Calculated properties

With HSE06 hybrid DFT, we obtain for ordered Sn0.25Si0.75 (space group P-4m2, tetragonal) a mean atomic volume of 23.3 Å^3/atom. With MACE-MPA-0 (machine-learned potential), we obtain for ScRuNiIn (space group F-43m, cubic) a mean atomic volume of 16.2 Å^3/atom. With PET-OMAD-S (machine-learned potential), we obtain for LuInB2O6 (space group R-3, rhombohedral) a mean atomic volume of 11.0 Å^3/atom. Calculations on Cd3Zn2Sn (space group P4/mmm, tetragonal) with r2SCAN+SOC yield a mean atomic volume of 20.4 Å^3/atom.